First-principles data

Formula & Case & Theory & Remark & Energetically favored charge state with EF at the VBM of silicon [e] & q(EF = EC), Si [e] \\
\hline
near-interface V_Si in the Si(001)/SiO₂ system, interface model 3 & 3.3 Å into the Si from interface 2, at a site bonded to 4 Si & DFT-HSE06 & one site in one model; shallow levels aren't counted; the defect moves or rebonds away from this site; a nearby site is lower; a lower state of another sort isn't counted & 1 & -2 \\